Ba5AlI5 in C2/m, no. 12
functional: r2SCAN+rVV10
zz component of the Al electric-field-gradient tensor in its principal axis system: 0.96 ×10²¹ V/m²
EFG asymmetry parameter η at the Al site: 0.57
magnitude of CQ(Al): 3.42 MHz
highest NQR transition frequency for Al: 0.970 MHz

Cu3Ti(PO4)4 in Pm, no. 6
functional: DFT-r2SCAN
stiffness coefficient c44: 34.0 GPa
stiffness coefficient c55: 32.4 GPa
stiffness coefficient c66: 6.9 GPa
stiffness coefficient c15: 5.5 GPa
stiffness coefficient c25: 0.0 GPa
stiffness coefficient c35: 18.2 GPa

CaRh3Ge6 in Cmcm, no. 63
functional: DFT-r2SCAN
⟨q_Bader⟩(Ca): 1.41 e
⟨q_Bader⟩(Rh): -0.62 e
⟨q_Bader⟩(Ge): 0.08 e

MgV6O5F19 in P1, no. 1
functional: DFT-HSE06
calculated energy gap: 2.98 eV

Al in Fm-3m
functional: DFT-r2SCAN
bulk modulus B: 94 GPa
experiment: bulk modulus = 72.2 GPa (300 K)

Na2AgMnCl6 in P1
functional: r2SCAN+U
Js: 0.20 T
electron spin polarisation at εF: 100 %

La4Rh7As6 in Im-3m
functional: DFT-r2SCAN
imaginary dielectric function ε2 (interband only) at 0.5 eV: 57
imaginary dielectric function ε2 (interband only) at 0.75 eV: 53
imaginary dielectric function ε2 (interband only) at 1 eV: 36
imaginary dielectric function ε2 (interband only) at 1.25 eV: 20
imaginary dielectric function ε2 (interband only) at 1.5 eV: 20
imaginary dielectric function ε2 (interband only) at 2 eV: 15

Zn2FeIrO6 in P21/c
functional: r2SCAN+U
stiffness coefficient c11: 318 GPa
stiffness coefficient c12: 158 GPa
stiffness coefficient c13: 130 GPa
stiffness coefficient c22: 372 GPa
stiffness coefficient c23: 142 GPa
stiffness coefficient c33: 291 GPa

Rh7Ge in Fm-3m, no. 225
functional: DFT-r2SCAN
⟨q_Bader⟩(Rh): -0.07 e
⟨q_Bader⟩(Ge): 0.51 e

CsHg2InCl8 in P-1
functional: r2SCAN+rVV10
⟨q_Bader⟩(Cs): 0.89 e
⟨q_Bader⟩(Hg): 0.91 e
⟨q_Bader⟩(In): 1.73 e
⟨q_Bader⟩(Cl): -0.56 e

K2MgPb in Cmcm, no. 63
functional: DFT-r2SCAN
mean Bader atomic volume of potassium: 27.4 Å³
mean Bader atomic volume of magnesium: 22.4 Å³
mean Bader atomic volume of lead: 82.8 Å³

Hf2ZnP in P21/m, no. 11
functional: DFT-r2SCAN
imaginary dielectric function ε2 (interband only) at 0.5 eV: 35
imaginary dielectric function ε2 (interband only) at 0.75 eV: 26
imaginary dielectric function ε2 (interband only) at 1 eV: 21
imaginary dielectric function ε2 (interband only) at 1.25 eV: 19
imaginary dielectric function ε2 (interband only) at 1.5 eV: 21
imaginary dielectric function ε2 (interband only) at 2 eV: 18